{"compound": "InAs₀.₄₃₇₅P₀.₅₆₂₅/In₀.₈₁₂₅Ga₀.₁₈₇₅As₀.₃₁₂₅P₀.₆₈₇₅ interface on a (001) InAs₀.₁₈₇₅P₀.₈₁₂₅ substrate", "method": "HSE06 + SOC", "conduction band offset E_c(In₀.₈₁₂₅Ga₀.₁₈₇₅As₀.₃₁₂₅P₀.₆₈₇₅) − E_c(InAs₀.₄₃₇₅P₀.₅₆₂₅) [eV]": 0.089, "valence band offset E_v(InAs₀.₄₃₇₅P₀.₅₆₂₅) − E_v(In₀.₈₁₂₅Ga₀.₁₈₇₅As₀.₃₁₂₅P₀.₆₈₇₅) [eV]": 0.059, "calculated E_g(InAs₀.₄₃₇₅P₀.₅₆₂₅) [eV]": 0.888, "calculated E_g(In₀.₈₁₂₅Ga₀.₁₈₇₅As₀.₃₁₂₅P₀.₆₈₇₅) [eV]": 1.036}
{"compound": "tetragonal Sm₂O₂Te(103) covered by cubic Mo(110)", "method": "r2SCAN+rVV10", "minimum interfacial distance [Å]": 2.07, "dipole potential step across the interface [eV]": 1.64}
{"compound": "cubic MgAg(110)/cubic CdTe(110) stack", "method": "r2SCAN+rVV10 with HSE06 band edges", "remark": "this method failed a lab check: a barrier's change between two metals on one substrate", "electron Schottky barrier [eV]": 0.25, "hole Schottky barrier [eV]": 1.04}
{"compound": "orthorhombic YScO₃(001) covered by tetragonal MnF₂(100)", "method": "r2SCAN+rVV10", "interface separation energy [J m⁻²]": 1.98, "minimum interfacial distance [Å]": 1.95, "dipole potential step across the interface [eV]": 1.60}
{"compound": "YPO₄(100) with an Ir(111) overlayer", "method": "r2SCAN+rVV10", "equilibrium interface separation d_eq [Å]": 2.15}
{"compound": "PtSi on Si(001), with segregated La", "method": "r2SCAN with HSE06 band edges", "remark": "this method failed its lab check", "electron Schottky barrier [eV]": 0.34, "hole Schottky barrier [eV]": 0.78}
{"compound": "monoclinic As₂Se₃(010)/hexagonal InN(112̄0) stack", "method": "r2SCAN+rVV10 with HSE06 band edges", "valence band offset E_v(As₂Se₃) − E_v(InN) [eV]": 0.94, "conduction band offset E_c(As₂Se₃) − E_c(InN) [eV]": 2.22}
{"compound": "cubic BP(110) covered by hexagonal Ti₂GaN(0001)", "method": "r2SCAN+rVV10", "minimum interfacial distance [Å]": 2.18, "dipole potential step across the interface [eV]": -0.38}
{"compound": "Cr3Ge on H-terminated diamond(110)", "method": "r2SCAN with HSE06 band edges", "remark": "this method failed its lab check", "electron Schottky barrier [eV]": 4.95, "hole Schottky barrier [eV]": 0.34}
{"compound": "cubic CoCr₂O₄(100) covered by cubic MgO(100)", "method": "r2SCAN+rVV10", "minimum interfacial distance [Å]": 1.98, "dipole potential step across the interface [eV]": -1.07}
{"compound": "W impurity at the Ti site of the TiSi(111)/Si(001) heterointerface", "system": "0.56×10¹⁴ per cm²", "method": "r²SCAN", "remark": "an idealized interface; this method failed its lab check", "bulk-to-interface segregation energy ΔE_seg (TiSi bulk reference) [eV]": -0.51, "change in the conduction-band Schottky barrier with dopant segregation (doped − undoped) [eV]": -0.03}
{"compound": "crystalline Ir3Al on amorphous Al2O3 with 2 O/nm² between them", "method": "r²SCAN", "remark": "a learned potential made the glass", "work function of the metal surface exposed by separating the interface [eV]": 5.282, "unrelaxed work of separation [J m⁻²]": 2.284}
{"compound": "trigonal BaMg₂P₂(101̄1) covered by hexagonal BeO(101̄0)", "method": "r2SCAN+rVV10", "interface separation energy [J m⁻²]": 0.60, "minimum interfacial distance [Å]": 2.09, "dipole potential step across the interface [eV]": 0.25}
{"compound": "Pm-3m FeNi3(110) on Pm-3m YPd3(110)", "method": "r2SCAN+rVV10", "interface separation energy [J m⁻²]": 3.54, "minimum interfacial distance [Å]": 2.40, "contact potential difference Φ(FeNi₃) − Φ(YPd₃) [eV]": 0.35}
{"compound": "film of Pr₀.₉Ti₀.₁O₀.₉₄N₀.₄ on 4H-SiC", "method": "r2SCAN with hybrid band edges", "remark": "a learned potential made the glass; 4f levels left out", "hole tunneling barrier [eV]": 0.497}
{"compound": "orthorhombic CaTi₂O₄(001) covered by tetragonal Ni₃P(101)", "method": "r2SCAN+rVV10", "interface separation energy [J m⁻²]": 2.37, "minimum interfacial distance [Å]": 1.91, "contact potential difference Φ(Ni₃P) − Φ(CaTi₂O₄) [eV]": 2.10}
{"compound": "FeNi₃ in contact with β-Ga₂O₃(2̄01)", "method": "r²SCAN", "interface energy E_int [J m⁻²]": 2.06}
{"compound": "cubic AlAs(110)/cubic Si(110) stack", "method": "r2SCAN+rVV10 with HSE06 band edges", "valence band offset E_v(AlAs) − E_v(Si) [eV]": -0.55}
{"compound": "cubic GaSb(110)/tetragonal CuAlTe₂(110) stack", "method": "r2SCAN+rVV10 with HSE06 band edges", "remark": "this method missed its lab check", "conduction band offset E_c(GaSb) − E_c(CuAlTe₂) [eV]": -0.74}
{"compound": "film of Mg₀.₇Hf₀.₃O₁.₃ on 4H-SiC", "method": "r²SCAN", "remark": "a learned potential made the glass", "ρ (insulator) [g/cm^3]": 5.459, "ε_∞ of the gate dielectric": 3.300}
{"compound": "Ta₂Se contact to 1L-PtSe₂", "method": "r2SCAN+rVV10", "unrelaxed work of separation W_sep [J m⁻²]": 0.360, "interfacial separation d_int [Å]": 3.235, "WF of the contact [eV]": 3.775, "vacuum level shift on adding the 2D layer [eV]": 0.760}
{"compound": "HfO₂/crystalline HfWC₂ interface, interfacial oxygen 4.5 nm⁻²", "method": "r²SCAN", "remark": "a learned potential made the glass; this method failed its lab check", "effective work function of the metal on the dielectric [eV]": 3.893}
{"compound": "HfO₂/crystalline Hf₃ZrN₄ interface, interfacial oxygen 4.5 nm⁻²", "method": "r²SCAN", "remark": "a learned potential made the glass", "work function of the metal surface exposed by separating the interface [eV]": 5.381}
{"compound": "NiGa on diamond(001)", "method": "r2SCAN with HSE06 band edges", "remark": "this method failed its lab check", "electron Schottky barrier [eV]": 4.74, "hole Schottky barrier [eV]": 0.56}